First-principles data

CuRuW2 (P4/mmm, tetragonal) / r2SCAN-L / density of states within about 0.2 eV of the Fermi level 0.590 states/eV per atom / mean Fermi velocity 4.721 10⁵ m/s
Bi2Ru (Pnnm, orthorhombic) / DFT-LDA / density of states within about 0.2 eV of the Fermi level 0.256 states/eV per atom / energy relative to the C2/m structure -27.56 meV/atom
ReMo3S6Te2 (Imm2, orthorhombic) / r2SCAN+D3(BJ) / formation energy -0.70 eV/atom
PtPdRhZr (Pmmm, orthorhombic) / OFR2 / formation energy -0.88 eV/atom
Al4Ni2CoIr (I4mm, tetragonal) / PET-OMat-S (machine-learned potential) / volume 12.5 Å³/atom
C2H18CdN2O12S2 (P-1, triclinic) / rVV10 / longest distance from Cd to its first shell of neighbours 2.322 Å
NiCaO2 (P4/mmm, tetragonal), at a pressure of 4 GPa / PBEsol+SOC (remark: doubtful) / largest spin moment on one atom 0.349 μB
Sr5N2Se2 (C2/m, monoclinic), ε_biax = +1.5% in the (001) plane / DFT (PBEsol) / mean electron effective mass 0.23 m_e
C6H18BGaO (P21/c, monoclinic), at a pressure of 2 GPa / rVV10 / hole mass (harmonic mean over directions) 3.664 m_e
CrCa2N3 (P-1, triclinic) / DFT (PBEsol) / elastic Debye temperature 538.5 K
Sn2Ir2Mg (P-3m1, trigonal) / r2SCAN meta-GGA / density of states within about 0.2 eV of the Fermi level 0.376 states/eV per atom / shear modulus (Hill average) 58.71 GPa / Young's modulus (Hill average) 154.6 GPa / elastic constant C11 202.5 GPa / elastic constant C12 98.33 GPa / elastic constant C13 95.53 GPa
Ga2AuAgLa (P4/nmm, tetragonal) / rVV10 / formation energy -0.49 eV/atom